{"formula": "hydroxylated wurtzite ZnO(10-10) (OH_t 3.0 nm⁻², OH_br 3.0 nm⁻², H2O 3.0 nm⁻²)", "case": "S atom (in C2H5S; bonded to C, and to Zn of the surface; accepting 2 H bonds from O) of reacted EtSH (split into C2H5S (on Zn) and H2O (with OH from the slab, with no bond to the surface)), coverage 0.75 per nm²", "xc": "HSE06 ΔSCF on r2SCAN+rVV10 geometries", "remark": "not checked against measurements; other products may be lower", "S 2p3/2 binding energy minus that of S attached to H and C in gaseous CH3CH2SH [eV]": -2.96}
{"formula": "amorphous In-Ga-Zn-O (In:Ga:Zn = 1:4:1)", "case": "O atom (bonded to 3 Ga; 3.78 Å from the defect) at an O vacancy holding two H (charge 0; as two H on metals; the missing O was bonded to 3 Ga and 1 Zn; nearest metals Ga at 1.7 Å, Ga at 2.0 Å, Ga at 2.4 Å, Zn at 2.7 Å and Ga at 3.5 Å)", "xc": "LAK on r2SCAN geometries", "remark": "such values missed their lab check; a learned potential made the glass", "electric quadrupole coupling constant C_Q of the O-17 nucleus [MHz]": 5.77}
{"formula": "hydroxylated monoclinic HfO2(-111), with 2.3 terminal OH and 2.3 bridging OH per nm²", "case": "Ru atom (in a molecule with no bond to the surface; bonded to 10 C) of intact adsorbed Ru(EtCp)2, coverage 0.76 per nm²", "xc": "r2SCAN on r2SCAN+rVV10 geometries", "ground-state partial charge on Ru from Bader analysis [e]": 0.59, "Bader charge of Ru with the core hole (hole charge included) [e]": 0.37, "increase in the adsorbate's Bader electron population with the core hole (an overestimate of the charge transfer)": 0.09}
{"formula": "OH-saturated 4H-SiC(0001), each outermost Si carrying one OH", "case": "ordered monolayer of the aminosilane C15H36N2Si (O-H* + R-SiMe2(NMe2) → O-SiMe2R* + HNMe2, R = 11-aminoundecyl), 2.04 molecules per nm², 1 per cell", "xc": "BEEF-vdW on rev-vdW-DF2 geometries", "remark": "this kind of calculation missed its lab check; on the hexagonally stacked one of this polytype's two terraces; such changes were mostly too negative; the uncoated slab has two close forms, which differ in work function", "coating-induced work function change Δφ from the vacuum level shift under flat-band conditions [eV]": -0.20}
{"formula": "amorphous Ga2O3", "case": "Ga atom (bonded to 5 O at 1.86 to 1.97 Å), defect-free, quenched sample 7", "xc": "LAK on r2SCAN geometries", "remark": "such values missed their lab check; a learned potential made the glass", "C_Q (e²qQ/h) of ⁷¹Ga [MHz]": 15.6}
{"formula": "Ga-Zn-O in the amorphous phase (Ga:Zn at. ratio 1:5)", "case": "O atom (bonded to 4 Zn; 3.78 Å from the defect) at interstitial H (charge +1; as a hydroxyl; nearest metals Zn at 2.4 Å, Zn at 2.6 Å, Zn at 3.1 Å, Ga at 3.1 Å and Zn at 3.1 Å)", "xc": "DFT (r2SCAN)", "remark": "not checked against measurements; a learned potential made the glass; without the cell's charged background, about 0.2 eV higher per unit of positive charge; with the core hole its sign may differ", "O 1s XPS binding energy shift (initial-state approximation) referenced to the mean of all O sites in the defect-free film [eV]": 0.03, "defect-induced initial-state shift in the O 1s binding energy of the same atom [eV]": 0.05}
{"formula": "one Se atom on free-standing graphene with a divacancy whose 4 rim atoms are replaced by O", "case": "at the transition state for passing through", "xc": "r2SCAN+rVV10", "remark": "bonds of the sheet break open", "separation from the middle plane of the host sheet [angstrom]": 0.24, "q_Bader(Se) [e]": 0.39, "local moment of Se in the PAW sphere [μ_B]": 0.00, "nearest-neighbor distance from guest Se to sheet C [angstrom]": 1.81, "largest sheet-atom displacement [angstrom]": 2.90, "ΔE_def of the membrane [eV]": 5.00}
{"formula": "reaction Ni(tmeda)* → Ni* + tmeda* on Si-terminated NiSi2(111) precovered with 15.6 Ni per nm²", "case": "1.15 nm² cell, tmeda: tetramethylethylenediamine", "xc": "harmonic transition-state theory on r2SCAN+rVV10//rev-vdW-DF2", "remark": "the same calculation in rev-vdW-DF2 missed its lab check on clean surfaces' barriers; the barrier may be too high, as the path starts above the reactants' lowest state; the saddle has no imaginary mode on a rigid slab; the program warned about an electronic state", "log10 of the rate constant of the forward reaction in s⁻¹ at 200 °C": 4.9, "log10 of the rate constant of the forward reaction in s⁻¹ at 300 °C": 6.1, "log10 of the rate constant of the forward reaction in s⁻¹ at 400 °C": 6.9, "log10 of the reverse rate constant in s⁻¹ at 300 °C, per site at unit coverages": 6.5}
{"formula": "mixed adlayer of H2S, SH and H on sphalerite-structure ZnS(110), formed by adsorbing one molecule per top-layer Zn and dissociating a third of the molecules", "case": "band of the S-H stretch of weakly hydrogen-bonded SH2 bonded to Zn (the higher in wavenumber of 2 such; one mode per cell) at the reacting site after the step S-H* + MoO2Cl2 → S-MoO2Cl* + HCl, 1.2 nm² cell", "xc": "r2SCAN+rVV10", "remark": "the product may have lower forms", "mean length of the bonds involved in the stretch [angstrom]": 1.356, "Cartesian force constant of the bonded pair projected onto the bond axis [eV/Å²]": 22.3, "H-bond length d(H···S) [angstrom]": 2.47}
{"formula": "amorphous In-Ga-Zn-O (In:Ga:Zn = 3:2:1)", "case": "In atom (neighbours O at 2.10, 2.11, 2.22, 2.35, 2.40, 2.45 and 2.62 Å; nearest metal Ga at 3.13 Å), defect-free, quenched sample 4", "xc": "HSE06 ΔSCF on r2SCAN geometries", "remark": "not checked against measurements; a learned potential made the glass", "ΔBE(In 3d) relative to the In mean in the defect-free film [eV]": 0.21}
{"formula": "a-SiO2 with a low mass density", "case": "reaction Si-O + H2 → Si-H + H-O of one molecule with one Si-O bond, at one 1.61 Å bond picked as typical, with the attacked Si bonded to 4 O, and the leaving O to 2 Si at an angle of 125° to the bond", "xc": "r2SCAN+rVV10", "remark": "the glass is a bond-switching model; leaves out any barrier to the bond's final parting", "transition-state ΔZPE with respect to the free molecule and the bare glass [eV]": 0.15}
{"formula": "a-Al3O3N", "case": "reaction Al-O + HCl → Al-Cl + H-O of one molecule with one Al-O bond, at one 1.76 Å bond picked as typical, with the attacked Al bonded to 2 O and 2 N, and the leaving O to 3 Al at angles of 93° and 137° to the bond", "xc": "PBE0-D3(BJ) on r2SCAN+rVV10 geometries", "remark": "the same calculation in r2SCAN+rVV10 missed its lab check on reaction energies; a learned potential made the glass; other bonds change too; the search is unsure in glasses with a metal; the attacked bond doesn't fully break", "ΔE_rxn (vs. free molecule + empty glass, negative = favourable) [eV]": 1.64}